First-principles data

crystal  space group  system  method  remark  ΔE_sub [eV]
Mg3Cd2Zn3Se8  Pm  Hg substituting for Zn (site 2 of 3), 1 in 6  r2SCAN  -  1.08
Pb5SnSSe5  P1  Bi substituting for Pb (site 4 of 5), 1 in 15  LDA  doubtful: it includes the strain energy of another functional's geometry  0.43
Mg₂ZnBN₃  P6₃/mmc  point defect Li_{Zn}, on 1 of 6 sublattice sites  PET-OMat-S (machine-learned potential)  -  0.25
Hf₅Te₄  I4/m  point defect Mo_{Hf} (12-fold site), on 1 of 15 sublattice sites  HSE06  -  0.42
ordered W₀.₇₅Mo₀.₂₅Se₀.₇₅Te₁.₂₅  P3m1  point defect Sc_{W} (next to 6 Se), on 1 of 9 sublattice sites  HSE06  doubtful: it includes the strain energy of another functional's geometry  -1.53
Cu3Au-type PdCu₃  -  point defect Fe_{Cu}, on 1 of 24 sublattice sites  HSE06  doubtful: it includes the strain energy of another functional's geometry  -0.05
AgSn2  I4/mmm  Pb substituting for Sn, 1 in 18  r²SCAN+SOC  doubtful: it includes the strain energy of another functional's geometry  -0.14
Ti3Se4  P63/m  Y substituting for Ti, 1 in 12  PET-MAD-S 1.6 (machine-learned potential)  -  -0.94